Calculated properties

Rb4CrS4 [P42/nmc] / r2SCAN+rVV10 shifted to the HSE06 gap / refractive index at 589 nm (across c): 2.13 / refractive index at 589 nm (along c): 2.06
Mg<sub>2</sub>PtGa<sub>2</sub> [C2/m, #12] / DFT (r2SCAN) / elastic constant (C11): 137 GPa / elastic constant (C12): 61.9 GPa / elastic constant (C13): 59.7 GPa / elastic constant (C22): 91.3 GPa / elastic constant (C23): 75.1 GPa / elastic constant (C33): 99.0 GPa